DFT results

Crystal & Space group & Case & Method & Remark & Result \\
\hline
Sr3TaVO8 & R3m & - & r2SCAN & - & density ρ 5.329 g cm⁻³; average nearest-neighbor distance ⟨d$_{NN}$⟩ 1.935 Å; cell parameter a 5.786 Å; unit cell dimension c 20.08 Å; mean distance between the tantalum site and the 4 closest atoms 1.838 Å \\
SnAuPd$_{4}$ & C2/m & +1.5% [001] uniaxial strain, lateral dimensions fixed & SevenNet-0 (machine-learned potential) & without LO-TO splitting & highest optical phonon frequency at Γ 152 cm⁻¹ \\
BeAg2SnTe4 & I-42m & - & LDA & doubtful: it includes the strain energy of another functional's geometry & E$_{f}$ -0.08 eV per atom \\
Cd$_{2}$HgS$_{2}$Se & R3m & - & HISS+SOC & without LO-TO splitting & highest optical phonon frequency at Γ 297 cm⁻¹ \\